hydrogen-covered silicon (001)-2×1 surface containing nonrebonded SB steps, reaction PH3(g) + H* → PH2* + H2(g) (exchange with a surface group; the two bonds swap partners) at a surface Si atom at a step's edge, surface supercell of 4.73 nm² / ωB97M-V//r2SCAN+rVV10 (remark: not checked against measurements) / activation energy from the adsorbed state 2.62 eV / transition state energy with respect to the isolated reactants 2.35 eV / reverse activation energy from the adsorbed products 2.47 eV / effective energy barrier including the desorption step (largest climb from any state to any later state) 2.62 eV
clean, OH-free siloxane surface of α-quartz SiO2(0001), reaction BCl3 → BCl2* + Cl* (dissociative adsorption), simulation cell of area 1.44 nm² / HSE06-D3(BJ)//r2SCAN+rVV10 with a ωB97M-V cluster correction (remark: r2SCAN+rVV10 missed its lab check on barriers; may be largely strain) / activation energy from the adsorbed state 3.44 eV / E_TS relative to the separated reactants 3.02 eV / E_a (reverse) 0.42 eV / maximum cumulative rise in energy from any state to a later one on the reaction profile, net of any dips 3.44 eV
OH- and NH-terminated β-Si3N4(0001) (6.0 OH/nm², 6.0 NH/nm²), reaction N-H* + HfCl4 → N-HfCl3* + HCl, supercell area of 1.50 nm² / rev-vdW-DF2//r2SCAN+rVV10 (remark: r2SCAN+rVV10 missed its lab check on barriers; a higher saddle may lie on the way; a lower path may exist; includes a surface proton's move; other bonds change too; the slab has a lower form) / activation barrier from the adsorbed state 2.56 eV